Crystal  Symmetry  Theory  Remark  Magnetic moment [μB per atom]
AgV4S8  Cm, #8  r²SCAN  -  0.38
Bi2PdO4  P4/ncc, #130  r²SCAN  -  0.00
BaYHO2  P4/mmm  r²SCAN  -  0.00
Sr7Ag24CuF48  Cmm2, #35  r²SCAN  the magnetic order is undecided  0.09
YFe4B  P6/mmm, #191  r²SCAN  -  1.40
BiVO3  P2_1/c, #14  r2SCAN+U  -  0.00
ScAl3N4  Amm2, #38  r²SCAN  -  0.00
Mn2Ti3SnO12  P2_1, #4  r2SCAN+U  the magnetic order is undecided  0.33
SrSnAs2  R-3m, #166  r²SCAN  -  0.00
NaMn5Ir4As  P4/nmm, #129  r²SCAN  the magnetic order is undecided  0.06
Na2Li3Fe5O10  R-3m, #166  r2SCAN+U+rVV10  the magnetic order is undecided  0.00
Ca3CdO4  P4/nmm, #129  r2SCAN+rVV10  -  0.00
KMo2O5  Immm, #71  r2SCANh  the magnetic order is undecided  0.10
BaSr2Cu2Sc2O5Te2  I4/mmm, #139  r²SCAN  -  0.00
NaPd2Pt6Si6  Cmm2, #35  r²SCAN  -  0.00
Zr26Pd27Sn27  F-43m, #216  r²SCAN  -  0.00